compound & symmetry & system & functional & remark & result \\
\hline
beta-Ga2O3 & - & sodium dopant on a gallium site, Ga sublattice position coordinated by 6 O atoms, mean separation 2.00 Å, total spin magnetization 1 μB (charge state +1), 0 μB (charge state 0) & r2SCAN & the spin is unsure & mass-weighted lattice relaxation ΔQ between the +1 and 0 charge states 1.53 amu^½ Å; largest atomic displacement between the +1 and 0 charge states 0.09 Å \\
the reaction SiH4* + Cl* → SiH3* + HCl* on Ru/Si-terminated CsCl-type RuSi(110) precovered with 7.2 Cl per nm² & - & 0.97 nm² cell & harmonic transition-state theory on r²SCAN+rVV10//rev-vdW-DF2 & the same calculation in rev-vdW-DF2 missed its lab check on clean surfaces' barriers; the surface itself rearranges; the layer rearranges into a higher form than its reference, and a lower one may exist & common logarithm of the rate constant of the forward reaction in s⁻¹ per site, at 200 °C and unit coverages 5.2; common logarithm of the rate constant of the forward reaction in s⁻¹ per site, at 300 °C and unit coverages 6.7; common logarithm of the rate constant of the forward reaction in s⁻¹ per site, at 400 °C and unit coverages 7.6 \\
amorphous In-Ga-Zn oxide (In:Ga:Zn = 1:3:6) & - & O atom (bonded to 1 In and 3 Zn; 3.54 Å from the defect) at an O vacancy holding two H (charge +2; as one H on metal and a hydroxyl; the missing O was bonded to 1 Ga and 3 Zn; nearest metals Ga at 1.6 Å, Zn at 2.1 Å, Zn at 2.1 Å, Zn at 2.6 Å and In at 3.4 Å) & r2SCAN & not checked against measurements; a learned potential made the glass; without the cell's charged background, about 0.2 eV higher per unit of positive charge; with the core hole its sign may differ & O 1s BE shift (initial state only) vs. mean O BE of the defect-free film -0.11 eV; initial-state O 1s core-level binding energy shift relative to the same atom in the defect-free structure 0.14 eV \\
GaP & - & palladium dopant on a gallium site, net spin moment: 1 μB for charge -2, 0 μB for charge -3 & HISS & - & mass-weighted lattice relaxation ΔQ between the -2 and -3 charge states 2.05 amu^½ Å; largest atomic displacement between the -2 and -3 charge states 0.09 Å \\
amorphous In-Ga-O with In:Ga = 1:2 & - & Ga atom (bonded to 4 O; 2.89 Å from the defect) at interstitial H (charge -1; as H on metal; nearest metals Ga at 1.6 Å, Ga at 2.0 Å, Ga at 2.9 Å, Ga at 3.0 Å and In at 3.1 Å) & HSE06 on r²SCAN geometries & such values missed their lab check; a learned potential made the glass; usually not the lowest form at this charge & ⁷¹Ga quadrupole coupling constant (C_Q) 14.4 MHz \\
2H-MoTe2 (P63/mmc) with Re on 2% of the Mo sites (2.6×10²⁰ cm⁻³) & - & bulk layered crystal, periodic array of neutral dopants, at the undoped r2SCAN+rVV10 lattice, site symmetry mm2, no spin-orbit coupling & r²SCAN on r²SCAN+rVV10 geometries & not checked against measurements; another form is close in energy, and other methods may prefer it & conduction band velocity normalized to the undoped band's at the level one electron per dopant would reach (corrected for the dopant array's band folding) 0.97; fraction of spectral weight remaining in the unfolded conduction band at the one-electron-per-dopant filling level 94 %; proportion of conduction-band wavefunction weight on Re sites at EF assuming one electron per dopant 2.3 %; pre-doping CB weight on the replaced atom at EF for 1 e⁻ per dopant 1.6 % \\
solid Bi(C7H14NS2)3 (C7H14NS2 has SMILES CCCCN(CC)C(=S)[S-]) & - & molecular crystal, space group P-1, Z = 2 in the primitive cell & rev-vdW-DF2 & this method missed its lab check on differences between like compounds; melting and decomposition are ignored; this method overstates metal-organics' vapor pressures, on average over tenfold; a very soft mode may overstate the entropy and pressure; this functional's sublimation energies depend on the pseudopotentials & base-10 logarithm of the vapor pressure in Pa at 25 °C -22.5; base-10 logarithm of the vapor pressure in Pa at 350 °C 0.8; base-10 logarithm of the vapor pressure in Pa at 400 °C 2.4; base-10 logarithm of the vapor pressure in Pa at 450 °C 3.7; sublimation temperature T_sub at a vapour pressure of 1 mmHg 665 K \\
HfO2 & Pca21 & Si on Hf's site next to Ta on Hf's site, charge -2, spin 1/2, about C1 symmetry, nucleus: Si with 3 O at 1.75 to 1.83 Å, part of the defect, 3.6 Å from the atom with the most spin & PBEsol on HSE06 geometries & the electron may be partly the host's own; the isotropic part lacks core polarization & ²⁹Si a_iso 1.40 MHz; ²⁹Si anisotropic HFCC A_aniso (A∥ = A_iso + 2A_aniso) -0.50 MHz \\
amorphous indium gallium zinc oxide with an atomic ratio of In:Ga:Zn = 2:3:1 & - & O atom (bonded to 2 Ga and 1 Zn at 1.83 to 2.05 Å), no defects, quench #8 & LAK on r²SCAN geometries & such values missed their lab check; a learned potential made the glass & C_Q(¹⁷O) 4.01 MHz \\
amorphous In-Zn oxide (In:Zn = 1:1) & - & In atom (bonded to 6 O at 2.03 to 2.64 Å), defect-free, quenched sample 6 & r²SCAN with semicore states & such values missed their lab check, which had only other elements; a learned potential made the glass & quadrupole coupling constant C_Q of ¹¹⁵In -399 MHz \\
Pca2_1 ZrO2 (001) slab in vacuum (6 cation layers) & - & polar axis c, 1×2 cell, with 2 × (OH⁻ added on the positive face and H⁺ added on the negative face), doped with 1 N for O and 1 F for O per 53 Å² cell, dopants in the outermost cation layer at the polarization's positive face & r²SCAN+rVV10 & not checked against measurements; includes a lasting rearrangement of the host & N doping energy relative to HF and NH3 as reactants and H2O as product 0.168 eV per N \\
molybdenite (MoS2) & No. 194 & pair made of hydrogen in an interstitial position and a chlorine dopant on a sulfur site, 2H polytype, at the measured lattice, charge -1, Cs symmetry, local vibrational mode: the 2nd highest of 4 & RPBE & - & harmonic vibrational frequency (72-site supercell, single k-point) 1192 cm^-1 \\
aqueous Ga–N cleavage intermediate of Ga(NH2)2(NH3)-NHGa(NH2)2(NH3) (cluster model for GaN) with H3PO4 as the attacking reagent & - & 3 further explicit waters, etchant at 1 mol/L, a path on which the metal first binds the new group; at this point: with the bond whole and a new group other than water on the metal & B3LYP-D4/C-PCM & - & Ga–N_LG distance (LG: leaving group) 2.088 Å \\
pristine Cu2O(111) & - & Cl atom (in Cl3Si; bonded to Si, and to Cu of the surface) of reacted SiCl4 (split into Cl3Si (on Cu and O) and Cl (on Cu)), areal coverage of 0.81 per square nanometer & HSE06 ΔSCF on r²SCAN+rVV10 geometries & its lab check passed, but had no case like this; another termination may be more stable; the surface is metastable, as it has a lower form; includes a rearrangement of the slab; other products may be lower; less sure, as electrons probably drifted into a level that the hole pulls down & binding energy Eb of the chlorine 2p3/2 level with respect to the vacuum level of the surface without adsorbates (calibrated to one measured line) 205.95 eV \\
the reaction CH2CH2I* + O* → CH2ICH* + OH* on W(110) & - & - & rev-vdW-DF2 & not checked against measurements & reaction energy E_rxn, non-interacting separate adsorbates 1.03 eV \\
breaking of the Si-N bond by HF2⁻(aq) in SiN_x modeled as the cluster Si(OH)3-NHSi(NH2)3 & - & associative pathway, 3 additional explicit waters, etchant concentration 1 mol/L & ωB97M-V/SMD//B3LYP-D4 & this method missed its lab check; the vibrations don't confirm a saddle & ΔE_elec of the Si–N bond-breaking transition state TS2 vs. separated reactants -73.1 kJ/mol \\
W-substituted anatase TiO2 with 2 of the Ti atoms replaced and 1 removed in every 16 formula units & - & minimum-energy configuration among those examined, symmetry C2, at zero applied stress, ideal anatase axes ordered a ≤ b & r²SCAN+rVV10 & not checked against measurements; includes local shifts around the defects & polar displacement parallel to a averaged over titanium sites 0.008 Å; b component of the average Ti polar displacement 0.008 Å; mean Ti polar displacement along the c axis 0.000 Å; point-charge polarization with formal ionic charges 2.7 μC/cm2 \\
ZnGaInO4 & No. 10 & pair made of a tin dopant on a gallium site and a lithium dopant on a zinc site, Ga and Zn ordered in rows, charge +1, spin 1/2, about C1 symmetry, nucleus: O with 2 Ga at 1.97 to 1.98 Å and 1 Li at 2.14 Å, with the most spin & HSE06 & - & atomic p spin population ρp (PAW sphere) 0.663 electrons \\
CH2N(CH)CH2CH2N adsorbed on Co/Si-terminated CoSi2(110) & - & - & optB88-vdW//rev-vdW-DF2 & the same calculation in rev-vdW-DF2 missed its lab check & formation energy E_f with respect to gaseous CH4, NH3 and H2 3.55 eV \\
reaction Cu(hfac)(cod)* + H* → Cu(cod)* + Hhfac* on Al-terminated θ-CuAl2(001) precovered with 13.7 H per nm² & - & 1.83 nm² cell, Hhfac: hexafluoroacetylacetone (enol), cod: 1,5-cyclooctadiene, hfac: hexafluoroacetylacetonate & harmonic transition-state theory on RPBE//rev-vdW-DF2 & the surface itself rearranges; the layer rearranges into a higher form than its reference, and a lower one may exist; an adsorbed state may be short-lived; it may split as it lands; may include a further rebuilding of the surface; only an estimate, as no saddle converged; may be too fast, as any rise to the separated fragments isn't counted & common logarithm of the rate constant of the forward reaction in s⁻¹ per site, at 200 °C and unit coverages -7.2; common logarithm of the rate constant of the forward reaction in s⁻¹ per site, at 300 °C and unit coverages -3.7; common logarithm of the rate constant of the forward reaction in s⁻¹ per site, at 400 °C and unit coverages -1.2 \\
rutile SnO2 & P42/mnm & Ru on Sn's site, charge 0, spin 1, about D2h symmetry, nucleus: O with 3 Sn at 2.05 to 2.06 Å, 3.81 Å from the atom with the most spin, mean of 4 alike & r²SCAN on HSE06 geometries & - & eQV_zz/h at the ¹⁷O nucleus 6.28 MHz; Voronoi spin population of the atom 0.002 electrons \\
the aqueous cleavage of the Si-C bond of SiF3-CH2OH (a cluster model of a low-k film, as made or after a plasma) by water & - & 3 further explicit waters, in pure water, associative path & PBE0-D3(BJ)/SMD//B3LYP-D4 & this method missed its lab check & Gibbs free energy barrier at 25 °C (largest rise from the reactants or any preceding minimum) 125.9 kJ/mol; log10 of the reaction rate per bond in 1/s from the Eyring equation for pure water at 25 °C -9.3 \\
O at the Σ9 (114)[1-10] symmetric tilt boundary in face-centred cubic Rh & - & interstitial, 3.26 solute atoms/nm² & r2SCAN & - & minimum O–Rh separation 1.98 Å; q_Bader(O solute) -0.86 e; expansion normal to the boundary relative to the clean boundary 0.29 Å \\
polar orthorhombic (Pca21) Hf0.5Zr0.5O2 with Gd on 6.25% of the cation sites, Ti on 3.12% of the cation sites and compensating vacancies on 1.56% of the O sites & - & stress-free, one quasi-random Zr15Hf14Gd2TiO63 cell, single domain, axis 1 the long one and 3 along the polarization as counted from fluorite & r2SCAN & not checked against measurements; functionals disagree widely & film piezoelectric modulus d33,f under substrate clamping, along c -3.42 pm/V \\
diffusion of the interstitial H along the coincidence interface of NiAl(110) with Si-terminated 3C-SiC(111) & - & periodic interface cell with 10:14 surface cells, 10.9° between the lattices, SiC strain 1.4% × -0.6% & PBEsol & the same calculation in r2SCAN missed its lab check; an idealized interface & ΔEm ([001]) 0.68 eV; ΔEm ([1-10]) 0.81 eV; lowest-direction migration energy relative to bulk 0.12 eV; migration barrier in the easiest direction minus the bulk's, plus the segregation energy -0.48 eV \\
dissociation of adsorbed MoO2Cl2 into adsorbed MoOCl2 and O on the H-covered, Si-terminated Mo3Si(110) surface (14.8 H nm⁻²) & - & periodic surface cell of 1.35 square nanometres & rev-vdW-DF2 & the layer rearranges into a higher form than its reference, and a lower one may exist; a lower path, on which other bonds change too, may exist & TS Mo···O distance (bond cleavage) 2.68 Å; absolute value of the transition-state imaginary frequency, frozen slab 186 cm^-1; q_Bader(ads) at the TS -2.61 e; zero-point vibrational energy correction to the forward reaction barrier -0.03 eV \\
an O vacancy with added H near the interface of amorphous Al2O3 on amorphous InGaZnO4 & - & 2.5 Å into the amorphous InGaZnO4 from interface 2 & r2SCAN & one site in one model; the defect moves or rebonds away from this site; a lower state of another sort isn't counted; a lower structure may be missing; the passivant doesn't stay bonded at the defect; includes a wider rearrangement of the stack; not checked against measurements & binding energy Eb referenced to an isolated H atom, positive for a bound state, for the Fermi level at the valence band maximum of amorphous InGaZnO4 4.18 eV; binding energy Eb referenced to an isolated H atom, positive for a bound state, for the Fermi level at the middle of the amorphous InGaZnO4 band gap 3.43 eV; Eb(H) at EF = EC of a-InGaZnO4 (vs. free H atom, Eb > 0 means bound) 2.67 eV \\
the aqueous oxidation of the Si-Ge bond of SiF3-Ge(GeH3)3 (a cluster model of SiGe) by peracetic acid & - & 3 further explicit waters, etchant at 1 mol/L, multistep oxidation & ωB97M-V/C-PCM//B3LYP-D4 & this method missed its lab check & Gibbs free energy of the product complex relative to the separated reactants at 25 °C -429.7 kJ/mol \\
amorphous Ga-Zn oxide (Ga:Zn = 1:1) & - & O atom (of a hydroxyl; neighbours Ga at 1.93 Å (which has 5 O), Zn at 2.04 Å (5 O); H at 0.984 Å; 0.98 Å from the defect) at interstitial H (charge -1; as a hydroxyl; nearest metals Zn at 2.6 Å, Ga at 2.6 Å, Zn at 2.7 Å, Zn at 2.8 Å and Ga at 2.9 Å) & LAK on r²SCAN geometries & such values missed their lab check; a learned potential made the glass; metals trap two of the electrons & C_Q(¹⁷O) -5.19 MHz; η (EFG) 0.70 \\
the product complex of the gas-phase protolysis Ru(OH)2F3 + H2O → Ru(OH)3F2 + HF & - & doublet & PW6B95-D3(BJ)//ωB97X-D3(BJ) & not checked against measurements & 298 K enthalpy referenced to the isolated reactants -73.2 kJ/mol \\
N on O's site near the interface of amorphous HfO2 on amorphous In3GaZn2O8 & - & 6.4 Å into the amorphous In3GaZn2O8 from interface 1, at a site bonded to 1 Ga + 2 In + 1 Zn & HSE06 & one site in one model; this method missed its lab check & a_iso (14N, atom with the most spin, q = +2) 34.6 MHz \\
InP & - & nitrogen in an interstitial position, in the most stable geometry along its diffusion pathway & PBEsol & a rival form or path lies close; the same calculation in r2SCAN missed its lab check & min eig(Pij), elastic dipole tensor, q = +1, EF − E_VBM = 0 (positive for expansion) 2.1 eV; middle eigenvalue of the elastic dipole tensor, charge state +1, EF at the valence band maximum (positive for lattice expansion) 7.1 eV; largest principal elastic dipole component, q = +1, Fermi level referenced to and set at the VBM (positive sign for lattice dilation) 9.4 eV \\